Calculated properties

RbAuI2Br2 (P2_1/c, #14) by HSE06 hybrid DFT -> computed band gap 1.6 eV
MgTe3 (Im-3m, #229) by r2SCAN+rVV10, for the best-conducting or the mean polarisation -> lowest plasmon excitation energy (polarization-averaged or polarized along the best-conducting direction) 16.85 eV
CsWF7 (R3, #146) by r2SCAN meta-GGA (remark: without LO-TO splitting) -> highest-frequency Γ mode without LO–TO splitting 698 cm^-1
double perovskite LiSr2ReO6 (Fm-3m) by r2SCAN with independent particles and HSE06's gap, at 589 nm -> birefringence at 589 nm (if below the direct band gap) 0.000, refractive index n at 589 nm (below the direct band gap) 2.36
HfN (P6_3/mmc, #194) by r2SCAN+rVV10 -> ρ 13.86 g/cm^3, cohesive energy E_c 7.70 eV/atom, density of states at the Fermi level 0.22 per eV per atom; vs expt.: HfN (Fm-3m): density = 13840 kg/m³; HfN (NaCl type, Fm-3m): cohesive energy = 8.03 eV per atom
Li2ZnSiO4 (I-42m, #121) by r2SCAN meta-GGA -> magnetic moment 0.0 μ_B/atom
Fe2GaAl (I4/mmm) by r2SCAN meta-GGA -> largest atomic magnetic moment 2.31 μB, J_s 0.00 T, absolute spin polarisation at the Fermi level 0.0 %, energetic preference for ferromagnetism over the lowest-lying alternative ordering -10 meV per magnetic atom
TiTaH3 (Cmme, #67) by r2SCAN meta-GGA -> E_f -0.3 eV/atom
Cs2Pb2ClF5 (P4mm, #99) by HSE06 hybrid DFT -> computed E_g (direct) 4.36 eV
Li2Nb4O11 (R3c) by r2SCAN meta-GGA -> ρ 4.54 g/cm^3, energy above the lowest-energy combination of other phases 47 meV atom⁻¹, cohesive energy E_c 6.33 eV/atom
Ba2HfSnO6 (Fm-3m, #225) by GGA-PBEsol -> cell volume per atom 14 Å^3/atom
K9Ca3Rh4Si4 (P4/nmm, #129) by r2SCAN meta-GGA -> ρ 1.78 g/cm^3, energy above the lowest-energy combination of other phases 35 meV atom⁻¹, cohesive energy E_c 3.21 eV/atom, density of states at the Fermi level 0.57 per eV per atom